According to r2SCAN, an O atom (bonded to 1 In, 1 Ga and 1 Zn; 2.83 Å from the defect) at interstitial H (charge -1; as H on metal; nearest metals In at 1.8 Å, Ga at 1.9 Å, Zn at 2.5 Å, Zn at 3.2 Å and In at 3.3 Å) in amorphous 2:1:3 indium-gallium-zinc oxide (remark: not checked against measurements; a learned potential made the glass; usually not the lowest form at this charge; includes a lasting rearrangement of the glass; without the cell's charged background, about 0.2 eV higher per unit of positive charge; with the core hole its sign may differ) has an initial-state O 1s binding-energy shift (relative to its element's mean in the defect-free film) of -0.28 eV and an initial-state O 1s binding-energy shift (relative to the same atom without the defect) of 0.06 eV.
At the r2SCAN level, an O atom (bonded to 2 In and 2 Zn; 2.98 Å from the defect) at an O vacancy (charge 0; the missing O was bonded to 3 In and 1 Zn; nearest metals Zn at 1.7 Å, In at 2.0 Å, In at 2.2 Å, In at 2.8 Å and Zn at 3.0 Å) in amorphous 5:1:3 indium-gallium-zinc oxide (remark: not checked against measurements; a learned potential made the glass; it may ionize in a larger cell; with the core hole its sign may differ) shows an initial-state O 1s binding-energy shift (relative to its element's mean in the defect-free film) of -0.41 eV and an initial-state O 1s binding-energy shift (relative to the same atom without the defect) of 0.04 eV.
At the r2SCAN level, an O atom (bonded to 1 In and 3 Zn; 2.88 Å from the defect) at interstitial H (charge +1; as a hydroxyl; nearest metals Zn at 2.3 Å, Zn at 2.5 Å, In at 2.7 Å, In at 2.7 Å and In at 2.7 Å) in amorphous oxide of In and Zn in the atomic ratio 1:2 (remark: not checked against measurements; a learned potential made the glass; without the cell's charged background, about 0.2 eV higher per unit of positive charge; with the core hole its sign may differ) shows an initial-state O 1s binding-energy shift (relative to its element's mean in the defect-free film) of 0.03 eV and an initial-state O 1s binding-energy shift (relative to the same atom without the defect) of 0.16 eV.
At the r2SCAN level, an O atom (bonded to 3 Ga; 2.72 Å from the defect) at interstitial H (charge +1; as a hydroxyl; nearest metals Ga at 2.3 Å, Ga at 2.5 Å, Ga at 2.5 Å, Ga at 2.9 Å and Zn at 3.0 Å) in amorphous 2:3:1 indium-gallium-zinc oxide (remark: not checked against measurements; a learned potential made the glass; includes a lasting rearrangement of the glass; without the cell's charged background, about 0.2 eV higher per unit of positive charge; with the core hole its sign may differ) shows an initial-state O 1s binding-energy shift (relative to its element's mean in the defect-free film) of 0.21 eV and an initial-state O 1s binding-energy shift (relative to the same atom without the defect) of 0.19 eV.
According to r2SCAN, an O atom (neighbours Ga at 1.84 Å (which has 4 O), Zn at 1.87 Å (3 O), Zn at 1.91 Å (4 O); 3.33 Å from the defect) at an O vacancy (charge 0; the missing O was bonded to 2 In and 1 Zn; nearest metals In at 1.9 Å, Zn at 2.3 Å, Zn at 2.6 Å, In at 2.7 Å and Zn at 3.2 Å) in amorphous 2:1:2 indium-gallium-zinc oxide (remark: not checked against measurements; a learned potential made the glass; it may ionize in a larger cell; with the core hole its sign may differ) has an initial-state O 1s binding-energy shift (relative to its element's mean in the defect-free film) of -0.44 eV and an initial-state O 1s binding-energy shift (relative to the same atom without the defect) of -0.82 eV.
According to r2SCAN, an O atom (bonded to 1 In, 1 Ga and 1 Zn; 3.28 Å from the defect) at an O vacancy holding two H (charge 0; as two H on metals; the missing O was bonded to 2 In, 1 Ga and 1 Zn; nearest metals In at 2.0 Å, Ga at 2.3 Å, Zn at 2.6 Å, In at 2.6 Å and Zn at 3.5 Å) in reduced-density amorphous InGaZnO₄ (ρ = 4.75 g cm⁻³) (remark: not checked against measurements; a learned potential made the glass; includes a lasting rearrangement of the glass; with the core hole its sign may differ) has an initial-state O 1s binding-energy shift (relative to its element's mean in the defect-free film) of 0.39 eV and an initial-state O 1s binding-energy shift (relative to the same atom without the defect) of 0.06 eV.
At the r2SCAN level, an O atom (neighbours Ga at 1.86 Å (which has 5 O), Zn at 1.96 Å (4 O), Ga at 1.98 Å (5 O), Ga at 2.22 Å (4 O); 2.44 Å from the defect) at interstitial H (charge -1; as H on metal; nearest metals Ga at 1.6 Å, Zn at 2.4 Å, Ga at 2.8 Å, Zn at 2.9 Å and Ga at 3.0 Å) in amorphous In-Ga-Zn oxide (In:Ga:Zn = 1:4:1) (remark: not checked against measurements; a learned potential made the glass; usually not the lowest form at this charge; without the cell's charged background, about 0.2 eV higher per unit of positive charge; with the core hole its sign may differ) shows an initial-state O 1s binding-energy shift (relative to its element's mean in the defect-free film) of 0.03 eV and an initial-state O 1s binding-energy shift (relative to the same atom without the defect) of -0.57 eV.
According to r2SCAN, an O atom (bonded to 1 In, 2 Ga and 1 Zn; 3.22 Å from the defect) at interstitial H (charge +1; as a hydroxyl; nearest metals Zn at 2.4 Å, In at 2.6 Å, In at 2.7 Å, Zn at 2.9 Å and Zn at 3.0 Å) in amorphous In-Ga-Zn oxide (In:Ga:Zn = 1:1:2) (remark: not checked against measurements; a learned potential made the glass; without the cell's charged background, about 0.2 eV higher per unit of positive charge; with the core hole its sign may differ) has an initial-state O 1s binding-energy shift (relative to its element's mean in the defect-free film) of 0.80 eV and an initial-state O 1s binding-energy shift (relative to the same atom without the defect) of 0.03 eV.
According to r2SCAN, an O atom (bonded to 4 Zn; 2.95 Å from the defect) at interstitial H (charge -1; as H on metal; nearest metals Zn at 1.7 Å, Zn at 1.8 Å, Zn at 1.9 Å, Zn at 2.6 Å and Zn at 3.3 Å) in amorphous oxide of Ga and Zn in the atomic ratio 1:2 (remark: not checked against measurements; a learned potential made the glass; usually not the lowest form at this charge; without the cell's charged background, about 0.2 eV higher per unit of positive charge; with the core hole its sign may differ) has an initial-state O 1s binding-energy shift (relative to its element's mean in the defect-free film) of -0.17 eV and an initial-state O 1s binding-energy shift (relative to the same atom without the defect) of 0.00 eV.
At the r2SCAN level, an O atom (bonded to 1 In and 2 Ga; 2.40 Å from the defect) at an O vacancy holding one H (charge -1; as H on metal; the missing O was bonded to 1 In and 3 Ga; nearest metals Ga at 1.7 Å, Ga at 1.9 Å, Ga at 2.2 Å, In at 2.5 Å and Ga at 3.4 Å) in amorphous oxide of In and Ga in the atomic ratio 1:2 (remark: not checked against measurements; a learned potential made the glass; it may ionize in a larger cell; metals trap two of the electrons, and in HSE06 such forms are almost never as stable as charge +1; without the cell's charged background, about 0.2 eV higher per unit of positive charge; with the core hole its sign may differ) shows an initial-state O 1s binding-energy shift (relative to its element's mean in the defect-free film) of 0.05 eV and an initial-state O 1s binding-energy shift (relative to the same atom without the defect) of -0.05 eV.
According to r2SCAN, an O atom (bonded to 1 Ga and 2 Zn; 2.94 Å from the defect) at interstitial H (charge -1; as a hydroxyl; nearest metals Zn at 2.4 Å, Ga at 2.4 Å, Zn at 2.5 Å, Zn at 2.6 Å and Ga at 2.6 Å) in amorphous In-Ga-Zn oxide (In:Ga:Zn = 1:3:6) (remark: not checked against measurements; a learned potential made the glass; metals trap two of the electrons, and in HSE06 such forms are almost never as stable as charge +1; includes a lasting rearrangement of the glass; without the cell's charged background, about 0.2 eV higher per unit of positive charge; with the core hole its sign may differ) has an initial-state O 1s binding-energy shift (relative to its element's mean in the defect-free film) of -0.17 eV and an initial-state O 1s binding-energy shift (relative to the same atom without the defect) of 0.03 eV.
At the r2SCAN level, an O atom (bonded to 2 Ga and 1 Zn; 3.30 Å from the defect) at an O vacancy with one H 2.4 Å away (charge -1; as H on metal; the missing O was bonded to 1 Ga and 2 Zn; the metals nearest to the vacant site are Ga at 1.4 Å, Zn at 1.6 Å, Zn at 1.7 Å, Ga at 3.3 Å and Ga at 3.4 Å) in amorphous oxide of Ga and Zn in the atomic ratio 1:1 (remark: not checked against measurements; a learned potential made the glass; metals trap two of the electrons; without the cell's charged background, about 0.2 eV higher per unit of positive charge; with the core hole its sign may differ) shows an initial-state O 1s binding-energy shift (relative to its element's mean in the defect-free film) of -0.09 eV and an initial-state O 1s binding-energy shift (relative to the same atom without the defect) of -0.08 eV.
At the r2SCAN level, an O atom (bonded to 2 In and 1 Ga; 3.48 Å from the defect) at interstitial H (charge +1; as a hydroxyl; nearest metals Ga at 2.3 Å, Ga at 2.6 Å, In at 2.7 Å, Zn at 3.2 Å and In at 3.2 Å) in amorphous In-Ga-Zn oxide (In:Ga:Zn = 4:1:1) (remark: not checked against measurements; a learned potential made the glass; without the cell's charged background, about 0.2 eV higher per unit of positive charge; with the core hole its sign may differ) shows an initial-state O 1s binding-energy shift (relative to its element's mean in the defect-free film) of -0.30 eV and an initial-state O 1s binding-energy shift (relative to the same atom without the defect) of -0.12 eV.
At the r2SCAN level, an O atom (bonded to 1 In and 2 Ga; 2.83 Å from the defect) at an O vacancy (charge 0; the missing O was bonded to 1 In and 2 Ga; nearest metals In at 1.3 Å, Ga at 1.6 Å, In at 3.5 Å, Ga at 3.5 Å and Ga at 3.5 Å) in amorphous oxide of In and Ga in the atomic ratio 1:1 (remark: not checked against measurements; a learned potential made the glass; includes a lasting rearrangement of the glass; with the core hole its sign may differ) shows an initial-state O 1s binding-energy shift (relative to its element's mean in the defect-free film) of 0.16 eV and an initial-state O 1s binding-energy shift (relative to the same atom without the defect) of -0.23 eV.
At the r2SCAN level, an O atom (bonded to 3 In; to 4 In without the defect; 1.52 Å from the defect) at an O vacancy (charge +2; the missing O was bonded to 4 In; nearest metals In at 2.4 Å, In at 2.4 Å, In at 2.4 Å, In at 2.5 Å and In at 3.1 Å) in amorphous In₂O₃ (a-In₂O₃) (remark: not checked against measurements; a learned potential made the glass; without the cell's charged background, about 0.2 eV higher per unit of positive charge; with the core hole its sign may differ) shows an initial-state O 1s binding-energy shift (relative to its element's mean in the defect-free film) of 0.19 eV and an initial-state O 1s binding-energy shift (relative to the same atom without the defect) of 0.57 eV.
At the r2SCAN level, an O atom (bonded to 3 In and 1 Ga; 4.00 Å from the defect) at interstitial H (charge -1; as H on metal; nearest metals Ga at 1.7 Å, In at 2.3 Å, Ga at 2.9 Å, Ga at 3.2 Å and In at 3.3 Å) in amorphous In-Ga oxide (In:Ga = 3:1) (remark: not checked against measurements; a learned potential made the glass; usually not the lowest form at this charge; without the cell's charged background, about 0.2 eV higher per unit of positive charge; with the core hole its sign may differ) shows an initial-state O 1s binding-energy shift (relative to its element's mean in the defect-free film) of -0.02 eV and an initial-state O 1s binding-energy shift (relative to the same atom without the defect) of -0.04 eV.